DFT results

When a (1 0 0)-oriented surface of ZrMoIr2Si2 (zirconium molybdenum iridium silicide) (Pmn21) (5.7 Å film) is calculated with LDA, the N(E) within ~0.2 eV of EF is 0.764 states/eV per atom.
When Al3BAs4 (P-43m) is calculated with PET-OMat-S (machine-learned potential), the average volume per atom is 21 Å3/atom.
We ran PBE on a (0001)-oriented surface of rh-indium oxide (9.8 Å film) and found that its electron affinity (EA) is 5.1 eV. As measured, In2O3 (Ia-3) has an electron affinity of 4.5 eV.
We ran PBEsol on Cd_In (site 3 of 3) in ordered In0.6Ga0.4Sb (R3m) (16.7% Cd) (remark: doubtful) and found that its N(E) within ~0.4 eV of EF is 0.155 states/eV per atom.